First-principles data

- aqueous [Sr(C5H7O2)(OH)(H2O)5] complex, dodecahedral, singlet, ligand bound by 2 carbonyl O; ligand, in any protonation state: acetylacetonate: B3LYP-D4/C-PCM with 12 explicit outer waters average strontium–carbonyl O bond length 2.515 Å, average strontium–hydroxide bond distance 2.593 Å, mean strontium–oxygen distance for inner-sphere water ligands 2.727 Å, H-bond count with outer waters (solute as donor) 8, count of accepted hydrogen bonds from outer-sphere water 8